Computed values

When In₂Pt₈Sb (No. 123) is calculated with DFT-r2SCAN, the absorption cross section per unit volume of a small sphere in water from 400 to 700 nm is 13 μm²/μm³ and the absorption cross section per unit volume of a small sphere in water from 700 to 1350 nm is 2.3 μm²/μm³.

We ran r²SCAN+rVV10 on La8GeSe7 (Fm-3m) and found that its absorption cross section per unit volume of a small sphere in water from 400 to 700 nm is 22 μm²/μm³ and its absorption cross section per unit volume of a small sphere in water from 700 to 1350 nm is 23 μm²/μm³.

When TaZr₂ (No. 12) is calculated with DFT-r2SCAN, the absorption cross section per unit volume of a small sphere in water from 400 to 700 nm is 15 μm²/μm³ and the absorption cross section per unit volume of a small sphere in water from 700 to 1350 nm is 4.0 μm²/μm³.

We ran DFT-r2SCAN on GaLaBa (No. 129) and found that its absorption cross section per unit volume of a small sphere in water from 400 to 700 nm is 19 μm²/μm³ and its absorption cross section per unit volume of a small sphere in water from 700 to 1350 nm is 5.3 μm²/μm³.

When CaIrZnGe (R3m) is calculated with DFT-r2SCAN, the absorption cross section per unit volume of a small sphere in water from 400 to 700 nm is 24 μm²/μm³ and the absorption cross section per unit volume of a small sphere in water from 700 to 1350 nm is 6.0 μm²/μm³.

When Sc₄GePSe₂ (No. 10) is calculated with DFT-r2SCAN, the absorption cross section per unit volume of a small sphere in water from 400 to 700 nm is 15 μm²/μm³ and the absorption cross section per unit volume of a small sphere in water from 700 to 1350 nm is 6.6 μm²/μm³.

When ScAg₅Se₄ (No. 12) is calculated with DFT-r2SCAN, the absorption cross section per unit volume of a small sphere in water from 400 to 700 nm is 11 μm²/μm³ and the absorption cross section per unit volume of a small sphere in water from 700 to 1350 nm is 2.9 μm²/μm³.

We ran DFT-r2SCAN on AuPd₄Y₅ (No. 123) and found that its absorption cross section per unit volume of a small sphere in water from 400 to 700 nm is 34 μm²/μm³ and its absorption cross section per unit volume of a small sphere in water from 700 to 1350 nm is 7.5 μm²/μm³.

When TiNi12Si3 (P4/mmm) is calculated with DFT-r2SCAN, the absorption cross section per unit volume of a small sphere in water from 400 to 700 nm is 13 μm²/μm³ and the absorption cross section per unit volume of a small sphere in water from 700 to 1350 nm is 2.4 μm²/μm³.

When SnAu₂La (No. 225) is calculated with DFT-r2SCAN, the absorption cross section per unit volume of a small sphere in water from 400 to 700 nm is 26 μm²/μm³ and the absorption cross section per unit volume of a small sphere in water from 700 to 1350 nm is 3.2 μm²/μm³.

We ran DFT-r2SCAN on Ir₂Mg₃Ca₂ (No. 12) and found that its absorption cross section per unit volume of a small sphere in water from 400 to 700 nm is 23 μm²/μm³ and its absorption cross section per unit volume of a small sphere in water from 700 to 1350 nm is 6.0 μm²/μm³.

When SnNb₄C₂As (No. 187) is calculated with DFT-r2SCAN, the absorption cross section per unit volume of a small sphere in water from 400 to 700 nm is 14 μm²/μm³ and the absorption cross section per unit volume of a small sphere in water from 700 to 1350 nm is 5.5 μm²/μm³.

We ran DFT-r2SCAN on MnZn2Ga (I4/mmm) and found that its absorption cross section per unit volume of a small sphere in water from 400 to 700 nm is 11 μm²/μm³ and its absorption cross section per unit volume of a small sphere in water from 700 to 1350 nm is 5.6 μm²/μm³.

We ran DFT-r2SCAN on Cu₂CoSc₂ (No. 139) and found that its absorption cross section per unit volume of a small sphere in water from 400 to 700 nm is 14 μm²/μm³ and its absorption cross section per unit volume of a small sphere in water from 700 to 1350 nm is 7.5 μm²/μm³.

We ran DFT-r2SCAN on Ru₂NbY₂ (No. 71) and found that its absorption cross section per unit volume of a small sphere in water from 400 to 700 nm is 13 μm²/μm³ and its absorption cross section per unit volume of a small sphere in water from 700 to 1350 nm is 4.2 μm²/μm³.

When AgPd₁₄Ti (No. 123) is calculated with DFT-r2SCAN, the absorption cross section per unit volume of a small sphere in water from 400 to 700 nm is 14 μm²/μm³ and the absorption cross section per unit volume of a small sphere in water from 700 to 1350 nm is 3.0 μm²/μm³.

When Li2CeFeH8 (P2/m) is calculated with DFT-r2SCAN, the absorption cross section per unit volume of a small sphere in water from 400 to 700 nm is 4.0 μm²/μm³ and the absorption cross section per unit volume of a small sphere in water from 700 to 1350 nm is 1.0 μm²/μm³.

When IrCuGa3 (C2/m) is calculated with DFT-r2SCAN, the absorption cross section per unit volume of a small sphere in water from 400 to 700 nm is 14 μm²/μm³ and the absorption cross section per unit volume of a small sphere in water from 700 to 1350 nm is 6.4 μm²/μm³.

We ran DFT-r2SCAN on Ca5LaIn6 (Cmmm) and found that its absorption cross section per unit volume of a small sphere in water from 400 to 700 nm is 20 μm²/μm³ and its absorption cross section per unit volume of a small sphere in water from 700 to 1350 nm is 6.2 μm²/μm³.

We ran DFT-r2SCAN on NiErGe₂ (No. 63) and found that its absorption cross section per unit volume of a small sphere in water from 400 to 700 nm is 15 μm²/μm³ and its absorption cross section per unit volume of a small sphere in water from 700 to 1350 nm is 6.8 μm²/μm³.

When GaRh₂LaGe (No. 107) is calculated with DFT-r2SCAN, the absorption cross section per unit volume of a small sphere in water from 400 to 700 nm is 19 μm²/μm³ and the absorption cross section per unit volume of a small sphere in water from 700 to 1350 nm is 6.9 μm²/μm³.

We ran DFT-r2SCAN on Y3NiGa5 (P-62m) and found that its absorption cross section per unit volume of a small sphere in water from 400 to 700 nm is 12 μm²/μm³ and its absorption cross section per unit volume of a small sphere in water from 700 to 1350 nm is 3.8 μm²/μm³.

When RuTb₂B₆ (No. 55) is calculated with DFT-r2SCAN, the absorption cross section per unit volume of a small sphere in water from 400 to 700 nm is 11 μm²/μm³ and the absorption cross section per unit volume of a small sphere in water from 700 to 1350 nm is 3.1 μm²/μm³.

When RuMn₂Nb₃ (No. 123) is calculated with DFT-r2SCAN, the absorption cross section per unit volume of a small sphere in water from 400 to 700 nm is 7.4 μm²/μm³ and the absorption cross section per unit volume of a small sphere in water from 700 to 1350 nm is 3.3 μm²/μm³.

When AgPd₃ (No. 65) is calculated with DFT-r2SCAN, the absorption cross section per unit volume of a small sphere in water from 400 to 700 nm is 20 μm²/μm³ and the absorption cross section per unit volume of a small sphere in water from 700 to 1350 nm is 4.1 μm²/μm³.

We ran DFT-r2SCAN on Ti₅Y (No. 189) and found that its absorption cross section per unit volume of a small sphere in water from 400 to 700 nm is 13 μm²/μm³ and its absorption cross section per unit volume of a small sphere in water from 700 to 1350 nm is 4.2 μm²/μm³.

When BaPdSb3 (Cmcm) is calculated with r²SCAN+rVV10, the absorption cross section per unit volume of a small sphere in water from 400 to 700 nm is 17 μm²/μm³ and the absorption cross section per unit volume of a small sphere in water from 700 to 1350 nm is 4.4 μm²/μm³.

We ran DFT-r2SCAN on PdRhNb₁₄ (No. 65) and found that its absorption cross section per unit volume of a small sphere in water from 400 to 700 nm is 13 μm²/μm³ and its absorption cross section per unit volume of a small sphere in water from 700 to 1350 nm is 3.0 μm²/μm³.

We ran DFT-r2SCAN on In₂LaSr (No. 123) and found that its absorption cross section per unit volume of a small sphere in water from 400 to 700 nm is 21 μm²/μm³ and its absorption cross section per unit volume of a small sphere in water from 700 to 1350 nm is 5.6 μm²/μm³.

When Pd₈Te (No. 139) is calculated with DFT-r2SCAN, the absorption cross section per unit volume of a small sphere in water from 400 to 700 nm is 18 μm²/μm³ and the absorption cross section per unit volume of a small sphere in water from 700 to 1350 nm is 3.1 μm²/μm³.

We ran DFT-r2SCAN on LaOs2Al2B (P4/mmm) and found that its absorption cross section per unit volume of a small sphere in water from 400 to 700 nm is 16 μm²/μm³ and its absorption cross section per unit volume of a small sphere in water from 700 to 1350 nm is 7.3 μm²/μm³.

When GaInBa (No. 129) is calculated with DFT-r2SCAN, the absorption cross section per unit volume of a small sphere in water from 400 to 700 nm is 13 μm²/μm³ and the absorption cross section per unit volume of a small sphere in water from 700 to 1350 nm is 2.8 μm²/μm³.